Simulation summary

We ran DFT-r2SCAN on hexagonal ZnO (P63mc) with F substituting for 6.25% of the O atoms (2.6×10²¹ cm⁻³) (neutral dopants arranged periodically, fixed undoped r2SCAN cell, without spin-orbit interaction) (remark: not checked against measurements) and found that its Fermi level above the conduction band edge (undoped host with as many electrons in jellium) is 1.785 eV.